First-principles data

Q: What does DFT (r2SCAN) give for the point defect As(Ga) in wurtzite GaN [P6_3mc, hexagonal] (spin-polarized, total moment 0 μB at charge state +2 and 1 μB at charge state +1) (remark: one charge is never the lowest (negative U))?
A: The mass-weighted lattice relaxation ΔQ between the +2 and +1 charge states is 1.75 amu^½ Å and the ΔR_max between charge states +2 and +1 is 0.29 Å.

Task: estimate the hybrid DFT (HSE06) result for missing O atom near the interface of amorphous HfO2 with amorphous Al2O3 (d = 0.5 Å from interface 2 into a-HfO2, first shell 1 Al / 3 Hf) (remark: one site in one model; not converged with the cell's size; this method missed its lab check; includes rebonding).
Answer: 1D configuration coordinate offset ΔQ, charge states 0/-2 21.2 amu^½ Å

Task: estimate the DFT (r2SCAN) result for the point defect Ga(i) in InGaZnO4 (indium gallium zinc oxide) [P2/m, monoclinic] (cation-ordered structure, total magnetic moment 0 μB for q = +3 and 1 μB for q = +2, metastable configuration at q = +3) (remark: the same atoms are lower as another defect; one charge is never the lowest (negative U)).
Answer: mass-weighted lattice relaxation ΔQ between the +3 and +2 charge states 2.19 amu^½ Å and ΔR_max between charge states +3 and +2 0.17 Å

Task: estimate the DFT (r2SCAN) result for the point defect C(O) in monoclinic Ga2O3 (oxygen site having 3 gallium neighbours, mean distance 1.91 Å, excess of spin-up over spin-down worth 0 μB at charge +2 and 1 μB at charge +1, charge +1 relaxed to a metastable form) (remark: one charge is never the lowest (negative U)).
Answer: mass-weighted lattice relaxation ΔQ between the +2 and +1 charge states 2.86 amu^½ Å and ΔR_max between charge states +2 and +1 0.21 Å

Task: estimate the DD-r²SCAN result for Ta on Si's site in 4H-SiC [P63mc] (on the quasi-cubic site of Si, net spin 0 μB at charge +1 and 1 μB at charge 0).
Answer: mass-weighted lattice relaxation ΔQ between the +1 and 0 charge states 1.57 amu^½ Å and ΔR_max between charge states +1 and 0 0.10 Å

Task: estimate the HISS result for the point defect Lu(Hf) in monoclinic HfO2 (spin-polarized, total moment 2 μB at charge state +1 and 1 μB at charge state 0) (remark: the same atoms are lower as another defect).
Answer: mass-weighted lattice relaxation ΔQ between the +1 and 0 charge states 3.37 amu^½ Å and ΔR_max between charge states +1 and 0 0.17 Å

Q: What does DD-r²SCAN give for the point defect Pd(Al) in alpha-Al2O3 [R-3c, rhombohedral] (spin-polarized, total moment 0 μB at charge state +1 and 1 μB at charge state 0)?
A: The mass-weighted lattice relaxation ΔQ between the +1 and 0 charge states is 1.41 amu^½ Å and the ΔR_max between charge states +1 and 0 is 0.16 Å.

Q: What does HISS give for interstitial Zr in diamond cubic Si [Fd-3m] (net spin 3 μB at charge +1 and 2 μB at charge 0) (remark: the spin is unsure)?
A: The mass-weighted lattice relaxation ΔQ between the +1 and 0 charge states is 0.80 amu^½ Å and the ΔR_max between charge states +1 and 0 is 0.04 Å.

Q: What does hybrid DFT (HSE06) give for interstitial hydrogen near the interface between SiO2 and Si(110) (depth of 5.2 Å in amorphous SiO2 from interface 2, 1 O neighbor(s) in charge state +1, 1 Si neighbor(s) in charge state -1) (remark: one site in one model; one charge is only metastable; its depth differs with its charge; this method missed its lab check; includes rebonding)?
A: The 1D configuration coordinate offset ΔQ, charge states +1/-1 is 5.4 amu^½ Å.

Task: estimate the DFT (r2SCAN) result for the point defect C(i) in 2H-AlN (spin-polarized, total moment 0 μB at charge state +4 and 1 μB at charge state +3) (remark: one charge is never the lowest (negative U); the same atoms are lower as another defect; an unsure charge correction).
Answer: mass-weighted lattice relaxation ΔQ between the +4 and +3 charge states 1.55 amu^½ Å and ΔR_max between charge states +4 and +3 0.21 Å

Q: What does hybrid DFT (HSE06) give for a single nitrogen vacancy near the interface of fully strained Al0.25Ga0.75N on (0001)-oriented GaN (6.1 Å deep in Al0.25Ga0.75N, from interface 1 (Ga-polar (0001) GaN against Al0.25Ga0.75N), coordinated by 1 Al and 3 Ga) (remark: one site in one model; this method missed its lab check)?
A: The 1D configuration coordinate offset ΔQ, charge states +3/+1 is 7.5 amu^½ Å.

Q: What does DD-r²SCAN give for the point defect Au(Si) in α-quartz SiO2 [P3_221, trigonal] (spin magnetic moments of 1 and 0 μB in charge states -2 and -3, respectively, metastable in charge state -2) (remark: an unsure charge correction)?
A: The mass-weighted lattice relaxation ΔQ between the -2 and -3 charge states is 15.87 amu^½ Å and the ΔR_max between charge states -2 and -3 is 1.29 Å.

Q: What does DD-r²SCAN give for the point defect Ti(i) in beta-Si3N4 [P6_3/m, hexagonal] (spin magnetic moments of 2 and 1 μB in charge states 0 and -1, respectively, metastable in charge state 0) (remark: one charge is never the lowest (negative U))?
A: The mass-weighted lattice relaxation ΔQ between the 0 and -1 charge states is 3.09 amu^½ Å and the ΔR_max between charge states 0 and -1 is 0.40 Å.

Task: estimate the hybrid DFT (HSE06) result for O_i point defect near the interface of a-Al2O3 on a-InGaZnO4 (0.5 Å from interface 1 in a-InGaZnO4, bonded to 1 O for q = +2 and to 2 Ga + 1 Zn for q = -2) (remark: one site in one model; includes a wider rearrangement of the stack; the defect moves or rebonds away from this site; not converged with the cell's size; this method missed its lab check; includes rebonding).
Answer: 1D configuration coordinate offset ΔQ, charge states 0/-2 21.9 amu^½ Å

Task: estimate the hybrid DFT (HSE06) result for H_i point defect near the interface of a-SiO2 on a-InGaZnO4 (depth of 5.7 Å in amorphous SiO2 from interface 1, 1 O neighbor(s) in charge state +1, 1 Si neighbor(s) in charge state -1) (remark: one site in one model; one charge is only metastable; includes a wider rearrangement of the stack; its depth differs with its charge; this method missed its lab check; includes rebonding).
Answer: 1D configuration coordinate offset ΔQ, charge states +1/-1 20.6 amu^½ Å

Q: What does DFT (r2SCAN) give for the point defect Fe(i) in zinc blende SiGe (ordered alloy, total magnetic moment 3 μB for q = +1 and 2 μB for q = 0)?
A: The mass-weighted lattice relaxation ΔQ between the +1 and 0 charge states is 1.50 amu^½ Å and the ΔR_max between charge states +1 and 0 is 0.11 Å.